Computed values

* Mg4Sc6HfZr (I4/mmm): PBEsol density of electronic states g(E) within roughly 0.4 eV on either side of the Fermi level 1.119 states/eV per atom
* Hf2TiVO8 (Pmm2), at 4.5 GPa: PBEsol density of electronic states g(E) within roughly 0.4 eV on either side of the Fermi level 0.237 states/eV per atom, near-E_F spin polarization 78.03 %, maximum site-projected spin moment 0.840 μ_B
* Mo2Ta2S3Te5 (P3m1): r2SCAN density of electronic states g(E) within roughly 0.4 eV on either side of the Fermi level 0.348 states/eV per atom, near-E_F spin polarization -5.32 %, maximum site-projected spin moment 0.413 μ_B
* ScPdSb2 (P4/nmm): HSE12 density of electronic states g(E) within roughly 0.4 eV on either side of the Fermi level 0.435 states/eV per atom